{"formula": "NF3 adsorbate on a clean bixbyite In2O3(111) slab", "case": "molecularly adsorbed at 0.56 per nm²", "xc": "rev-vdW-DF2//r2SCAN+rVV10", "remark": "not checked against measurements; at best metastable, as a reacted form is lower in r2SCAN+rVV10", "adsorption energy (negative if bound) [eV]": -0.27}
{"formula": "W(NtBu)2(NMe2)2 adsorbed on α-cristobalite SiO2(101) with 4.9 Si-CH3 per nm²", "case": "molecularly adsorbed at 0.61 per nm²", "xc": "rev-vdW-DF2//r2SCAN+rVV10", "remark": "not checked against measurements", "adsorption energy (negative if bound) [eV]": -0.55}
{"formula": "N2 adsorbed on bare Ru(0001)", "case": "coverage 0.99 per nm², intact", "xc": "rev-vdW-DF2", "remark": "the same calculation in r2SCAN+rVV10 missed its lab check", "adsorption energy (negative if bound) [eV]": -0.74}
{"formula": "SiH(NMe2)3 adsorbed on bare TiN(100)", "case": "coverage 0.86 per nm², intact", "xc": "vdW-DF2", "remark": "the same calculation in r2SCAN+rVV10 missed its lab check", "adsorption energy (negative if bound) [eV]": -0.37}